Simulation summary

1. Re cluster with 6 atoms on W(110), lowest flat-lying form: r²SCAN+rVV10 shortest Re-Re distance within the cluster 2.48 Å, shortest distance to a surface W atom 2.48 Å, net Bader charge on the cluster -2.12 e, net Hirshfeld spin moment on the cluster 0.0 μB, adhesion energy against the free cluster frozen in this shape (positive if bound) 26.24 eV